Simulation summary

Formula; Space group; Method; O 2p PDOS per atom integrated over occupied states; Oxygen 2p band centre (filled states only, valence band top at zero) [eV]
BaSnO₂; #14; r2SCAN; 5.1; -3.06